Calculated properties

With DFT-r2SCAN, we obtain for Bi2Au2Pd3 (C2/m, no. 12) an average Bader volume of Pd of 17.3 Å3, an average Bader volume of Au of 20.7 Å3 and an average Bader volume of Bi of 20.8 Å3.

Calculations on GaAuSb (P-1, no. 2) with DFT-r2SCAN yield an average Bader volume of Au of 23.9 Å3, an average Bader volume of Ga of 17.9 Å3 and an average Bader volume of Sb of 26.2 Å3.

Calculations on ZnCu3Si (R-3m, no. 166) with DFT-r2SCAN yield an average Bader volume of Cu of 12.3 Å3, an average Bader volume of Zn of 13.8 Å3 and an average Bader volume of Si of 15.7 Å3.

Calculations on SnVO5P (P-1, no. 2) with r2SCAN+U yield an average Bader volume of Sn of 20.6 Å3, an average Bader volume of V of 8.2 Å3, an average Bader volume of P of 2.8 Å3 and an average Bader volume of O of 13.9 Å3.

With r2SCAN+rVV10, we obtain for Cs2YAcS4 (P2/m) an average Bader volume of Cs of 37.3 Å3, an average Bader volume of Y of 15.3 Å3, an average Bader volume of Ac of 24.7 Å3 and an average Bader volume of S of 34.6 Å3.

With r2SCAN+rVV10, we obtain for Sn2PbCaS4 (P2/m, no. 10) an average Bader volume of Ca of 13.7 Å3, an average Bader volume of Pb of 24.0 Å3, an average Bader volume of Sn of 22.2 Å3 and an average Bader volume of S of 28.7 Å3.

With DFT-r2SCAN, we obtain for Ag3Sc2Ca (P4/mmm, no. 123) an average Bader volume of Ca of 15.0 Å3, an average Bader volume of Sc of 12.2 Å3 and an average Bader volume of Ag of 29.7 Å3.

Calculations on K2BaRuO4 (I-4m2) with DFT-r2SCAN yield an average Bader volume of K of 18.0 Å3, an average Bader volume of Ba of 24.2 Å3, an average Bader volume of Ru of 18.2 Å3 and an average Bader volume of O of 15.2 Å3.

Calculations on ScNaFr2Cl6 (Fm-3m, no. 225) with r2SCAN+rVV10 yield an average Bader volume of Fr of 40.1 Å3, an average Bader volume of Na of 8.9 Å3, an average Bader volume of Sc of 9.6 Å3 and an average Bader volume of Cl of 31.6 Å3.

With r2SCAN+rVV10, we obtain for NiY2Te (R3m, no. 160) an average Bader volume of Y of 17.1 Å3, an average Bader volume of Ni of 28.7 Å3 and an average Bader volume of Te of 39.3 Å3.

Calculations on Pd6Y2Sb3 (P-62m, no. 189) with DFT-r2SCAN yield an average Bader volume of Y of 16.7 Å3, an average Bader volume of Pd of 20.4 Å3 and an average Bader volume of Sb of 23.4 Å3.

Calculations on RbLiUSe3 (Cmcm) with r2SCAN+rVV10 yield an average Bader volume of Rb of 28.3 Å3, an average Bader volume of Li of 3.5 Å3, an average Bader volume of U of 21.0 Å3 and an average Bader volume of Se of 38.8 Å3.

With r2SCAN+rVV10, we obtain for AgSr2As (Amm2, no. 38) an average Bader volume of Sr of 21.1 Å3, an average Bader volume of Ag of 35.4 Å3 and an average Bader volume of As of 38.3 Å3.

Calculations on LaRh3B2 (P6/mmm) with DFT-r2SCAN yield an average Bader volume of La of 18.4 Å3, an average Bader volume of Rh of 15.7 Å3 and an average Bader volume of B of 8.1 Å3.

With DFT-r2SCAN, we obtain for Zn4Ni5Nb (P4/mmm, no. 123) an average Bader volume of Nb of 13.8 Å3, an average Bader volume of Ni of 12.4 Å3 and an average Bader volume of Zn of 11.2 Å3.

With DFT-r2SCAN, we obtain for cubic zirconium oxysulfide an average Bader volume of Zr of 11.2 Å3, an average Bader volume of O of 12.1 Å3 and an average Bader volume of S of 23.5 Å3.

With DFT-r2SCAN, we obtain for Sc6P3TeS2 (C2/m, no. 12) an average Bader volume of Sc of 10.9 Å3, an average Bader volume of P of 27.4 Å3, an average Bader volume of Te of 33.2 Å3 and an average Bader volume of S of 26.8 Å3.

Calculations on Sc2MnS4 (Fd-3m, no. 227) with DFT-r2SCAN yield an average Bader volume of Mn of 14.4 Å3, an average Bader volume of Sc of 10.1 Å3 and an average Bader volume of S of 28.6 Å3.

Calculations on Au5Ag5Pd2 (C2/m, no. 12) with DFT-r2SCAN yield an average Bader volume of Pd of 16.1 Å3, an average Bader volume of Ag of 15.5 Å3 and an average Bader volume of Au of 18.6 Å3.

Calculations on SnGaAu6 (R-3, no. 148) with DFT-r2SCAN yield an average Bader volume of Au of 20.0 Å3, an average Bader volume of Ga of 12.4 Å3 and an average Bader volume of Sn of 17.1 Å3.

With DFT-r2SCAN, we obtain for In3AuSr2 (Fmmm, no. 69) an average Bader volume of Sr of 20.3 Å3, an average Bader volume of Au of 34.0 Å3 and an average Bader volume of In of 32.4 Å3.

Calculations on Pt5Sc4 (P63/mcm, no. 193) with DFT-r2SCAN yield an average Bader volume of Sc of 9.9 Å3 and an average Bader volume of Pt of 23.6 Å3.

With DFT-r2SCAN, we obtain for CuAgGa2 (R3m) an average Bader volume of Cu of 13.5 Å3, an average Bader volume of Ag of 17.3 Å3 and an average Bader volume of Ga of 15.3 Å3.

With r2SCAN+rVV10, we obtain for IrBa4Se (C2/m, no. 12) an average Bader volume of Ba of 48.1 Å3, an average Bader volume of Ir of 45.3 Å3 and an average Bader volume of Se of 42.5 Å3.